Computed values

Task: estimate the mBEEF result for ScLa (P4/nmm).
Answer: density of states within about 0.2 eV of the Fermi energy 1.607 states/eV per atom

Task: estimate the r2SCAN result for PtPdZn (I4mm).
Answer: ρph(300 K) in the ab plane 3.346 uOhm cm, c-axis resistivity due to electron-phonon scattering at room temperature 5.398 uOhm cm, total EPC strength λ 0.173 and electron mean free path (EMFP) at room temperature 24.18 nm

Q: What does mBEEF give for Fr2Cu2TiTe4 (C222)?
A: The ΔEf is -0.81 eV atom⁻¹.

Task: estimate the CHGNet 0.3.0 (machine-learned potential) result for wolframite-type ScNbO4 (P2/c) (+3% biaxial strain in the (001) plane, other dimensions held).
Answer: strain-induced change in total energy 20.39 meV atom⁻¹ and half-trace of the in-plane stress tensor (compression negative) 8.472 GPa

Q: What does PBEsol+D3 give for CsRbKBi (F-43m)?
A: The V/N is 41.9 Å3/atom.

Task: estimate the SevenNet-0 (machine-learned potential) result for LaBiFe2O6 (R32).
Answer: highest phonon frequency at q = 0 for the cell used in the calculation 576.6 cm^-1

Task: estimate the r2SCAN+D3(BJ) result for Rb2TeO2F4 (I4/m).
Answer: lowest zone-centre optic mode frequency (negative when imaginary) 44.56 cm^-1, orientationally averaged electronic relative permittivity εr,∞ 2.162, orientationally averaged refractive index in the long-wavelength limit 1.470 and extraordinary minus ordinary refractive index 0.043

Task: estimate the PBEsol result for CaPtSiN (P4/nmm) (remark: without LO-TO splitting).
Answer: highest Γ-point phonon frequency 996 cm^-1